DFT results

When NiSrOTe in Cmcm, orthorhombic is calculated with PBEsol, the first-shell Sr bond distance (max.) is 2.573 Å.
We ran PBE on BaSr2Ru3O9 in Cmmm and found that its first-shell Sr bond distance (max.) is 2.838 Å.
When PtFeSr in Imma, orthorhombic (+2.4% strain applied along the [100] axis) is calculated with PBEsol, the first-shell Sr bond distance (max.) is 3.402 Å and the average transverse strain is -0.776 %.
We ran r2SCAN on SrCu2O3 in Cmmm (-3.6% biaxial strain in the (010) plane) and found that its first-shell Sr bond distance (max.) is 2.641 Å and its out-of-plane strain normal to (010) is 2.421 %.
We ran PBEsol on ZrSrO3 in Cmcm, orthorhombic (under biaxial strain of -2.25% in the (001) plane) and found that its first-shell Sr bond distance (max.) is 2.991 Å and its out-of-plane strain normal to (001) is 1.917 %.
When ordered Sr0.25Ca0.75Si2 in C222, orthorhombic (-3.6% strain applied along the [010] axis) is calculated with r2SCAN, the first-shell Sr bond distance (max.) is 3.303 Å and the average transverse strain is 1.197 %.
When Hf2SrBaO6 in Amm2, orthorhombic (under biaxial strain of -1% in the (001) plane) is calculated with LDA, the first-shell Sr bond distance (max.) is 2.934 Å and the out-of-plane strain normal to (001) is 0.713 %.
We ran PBEsol on Sr2RuNbO6 in C2/m (+0.8% biaxial strain in the (001) plane) and found that its first-shell Sr bond distance (max.) is 3.005 Å and its out-of-plane strain normal to (001) is -0.826 %.
When Ti3SrBa2O9 in Pm, monoclinic (under biaxial strain of -0.8% in the (001) plane) is calculated with PBE, the first-shell Sr bond distance (max.) is 3.035 Å and the out-of-plane strain normal to (001) is 1.410 %.
We ran PBEsol on BaSr3Si4N8 in Cm (+3% biaxial strain in the (001) plane) and found that its first-shell Sr bond distance (max.) is 2.965 Å and its out-of-plane strain normal to (001) is -1.522 %.
We ran PBE on SrAl6ZrO12 in C2 (-2% biaxial strain in the (100) plane) and found that its first-shell Sr bond distance (max.) is 2.392 Å and its out-of-plane strain normal to (100) is 1.065 %.
We ran PBEsol on NbBiSr2O6 in Pmm2, orthorhombic (4 GPa) and found that its first-shell Sr bond distance (max.) is 2.501 Å and its volume change is -5.853 %.
We ran PBEsol on Mo2HfSrP6 in Pma2, orthorhombic (under biaxial strain of +1.5% in the (001) plane) and found that its first-shell Sr bond distance (max.) is 3.328 Å and its out-of-plane strain normal to (001) is -0.848 %.
We ran r2SCAN on K2Sr8Si3S5 in Fmm2 (at 1.5 GPa) and found that its first-shell Sr bond distance (max.) is 3.138 Å and its volume change is -5.476 %.
We ran PBE on HfAl2SrO6 in Imm2, orthorhombic and found that its first-shell Sr bond distance (max.) is 2.515 Å.
When HfSrO3 in Imma, orthorhombic (+1% strain applied along the [100] axis) is calculated with PBEsol, the first-shell Sr bond distance (max.) is 2.620 Å and the average transverse strain is -0.228 %.
When TaInSr2O6 in C2/m, monoclinic (under biaxial strain of +2% in the (100) plane) is calculated with PBE, the first-shell Sr bond distance (max.) is 2.664 Å and the out-of-plane strain normal to (100) is -1.406 %.
We ran PBE on TiZrSrBaO6 in Pmmm, orthorhombic (-1.6% strain applied along the [010] axis) and found that its first-shell Sr bond distance (max.) is 2.901 Å and its average transverse strain is 0.403 %.
We ran PBE on BaSrTi2O6 in Cm (+1.5% biaxial strain in the (001) plane) and found that its first-shell Sr bond distance (max.) is 3.118 Å and its out-of-plane strain normal to (001) is -1.972 %.
When orthorhombic NbSrO3 is calculated with PBE, the first-shell Sr bond distance (max.) is 3.113 Å.
When NbScSr4O8 in C2/m, monoclinic (+0.5% strain applied along the [010] axis) is calculated with PBE, the first-shell Sr bond distance (max.) is 3.012 Å and the average transverse strain is -0.107 %.
When ordered Sr5Ge1.5Si1.5 in F222, orthorhombic is calculated with PBEsol, the first-shell Sr bond distance (max.) is 3.406 Å.
We ran r2SCAN on Hf5Sr in P2/m, monoclinic (+2.25% strain applied along the [010] axis) and found that its first-shell Sr bond distance (max.) is 3.623 Å and its average transverse strain is -0.533 %.
We ran r2SCAN on Zn2SrN2 in P2/m, monoclinic (+0.8% strain applied along the [100] axis) and found that its first-shell Sr bond distance (max.) is 3.439 Å and its average transverse strain is -0.222 %.